First-principles data

r²SCAN+rVV10 gives a TiSi2(010) [Fddd]/Ti3Al(0001) [P63/mmc] junction a separation work of 4.14 J/m², a shortest interatomic distance across the interface of 2.49 Å and a work function difference (TiSi2 minus Ti3Al) of 0.272 eV.

r²SCAN+rVV10 with HSE06 band edges predicts that V2GaC(0001) [P63/mmc] on a TiO2(101) [I41/amd] substrate (remark: this method failed a lab check: a barrier's change between two metals on one substrate) has a Schottky barrier Φn of 0.135 eV and a Schottky barrier Φp of 3.46 eV.

r²SCAN+rVV10 with HSE06 band edges gives P-3m1 Rb2PtC2(11-20) on I-42d CuGaS2(103) a VBO (Rb2PtC2 relative to CuGaS2) of 0.466 eV and a CBO (Rb2PtC2 relative to CuGaS2) of -0.230 eV.

HSE06 + spin-orbit coupling predicts that AlP0.0625Sb0.9375/GaAs0.25Sb0.75 on GaSb(001) has a CBO (GaAs0.25Sb0.75 relative to AlP0.0625Sb0.9375) of -0.708 eV, a VBO (AlP0.0625Sb0.9375 relative to GaAs0.25Sb0.75) of -0.457 eV, a theoretical bandgap of AlP0.0625Sb0.9375 of 1.49 eV and a theoretical bandgap of GaAs0.25Sb0.75 of 0.325 eV.

r²SCAN+rVV10 predicts that Ag(001) on ZrO2(111) (baddeleyite structure) (remark: this method failed a lab check: a work of adhesion's change between two substrates) has an ideal work of separation (W_sep) of 0.710 J/m², a work of adhesion (capped at twice the metal surface energy) of 0.706 J/m² and a θc of 117 deg. As measured, Ag on ZrO2 has a work of adhesion of 0.43 J/m² (liquid metal).

r²SCAN+rVV10 with HSE06 band edges predicts that MgGeAs2(001) [I-42d]/Sr2In2O5(100) [Ima2] has a VBO (MgGeAs2 relative to Sr2In2O5) of 1.37 eV and a CBO (MgGeAs2 relative to Sr2In2O5) of 0.590 eV.

r²SCAN+rVV10 gives an YIr2(111) [Fd-3m]/ZnSiO3(100) [C2/c] junction a shortest interatomic distance across the interface of 2.26 Å.

DFT-r2SCAN gives the amorphous HfO2/Al3Nb interface (remark: a learned potential made the glass; this method failed a lab check: effective work function on HfO₂) an EWF of 3.52 eV.

r²SCAN+rVV10 gives a NbPd3(112) [I4/mmm]/CaMg2Sb2(0001) [P-3m1] junction, lattice match 3 a shortest interatomic distance across the interface of 2.60 Å and an interface dipole barrier of 1.79 eV.

r²SCAN+rVV10 predicts that a RuAl(100) [Pm-3m]/AgCu2PS4(010) [Pmn21] junction has a shortest interatomic distance across the interface of 2.23 Å and an interface dipole barrier of -0.615 eV.

r²SCAN+rVV10 predicts that a Ba3W2O9(01-12) [R-3c]/InAs(110) [F-43m] junction has a separation work of 0.540 J/m², a shortest interatomic distance across the interface of 2.24 Å and an interface dipole barrier of -1.09 eV.

DFT-r2SCAN predicts that the (103) surface of ZrCuSiAs (P4/nmm) has a WF of 4.25 eV.